First-principles data

formula, case, theory, remark, result
titanium-doped 2H-WSe2 (P63/mmc) at a doping level of 6.7×10²⁰ atoms/cm³ (4.17% W-site substitution), "bulk layered crystal, periodic array of neutral dopants, at the undoped r2SCAN+rVV10 lattice, no spin-orbit coupling", LAK on r2SCAN+rVV10 geometries, not checked against measurements; its carriers are neither clearly free nor bound, energy of the conduction valley at 0.25 of the way from K to H relative to the band edge (undoped host) 0.262 eV; change on doping in the energy of the conduction valley at 0.25 of the way from K to H relative to the band edge 0.003 eV; depth of the valence valley at K below the valence band edge (undoped host) 0.222 eV
2H-WS2 (P63/mmc) with Sn on 4.17% of the W sites (7.7×10²⁰ cm⁻³), "bulk layered crystal, periodic array of neutral dopants, at the undoped r2SCAN+rVV10 lattice, no spin-orbit coupling", TASK on r2SCAN+rVV10 geometries, not checked against measurements; its carriers are neither clearly free nor bound, energy of the conduction valley at 0.25 of the way from K to H relative to the band edge (undoped host) 0.022 eV; change on doping in the energy of the conduction valley at 0.25 of the way from K to H relative to the band edge -0.022 eV